- GaN(10-10) surface carrying 2.0 adsorbed chlorine atoms per nm², with no adsorbates beforehand, reaction 1/2 Cl2(g) → Cl(surface), A = 0.99 nm² per surface cell: r2SCAN+rVV10 (remark: not checked against measurements) mean reaction energy (from zero up to this coverage) -1.75 eV